First-principles data

1. IrSi2 (Cmce, orthorhombic): r2SCAN compression modulus 214 GPa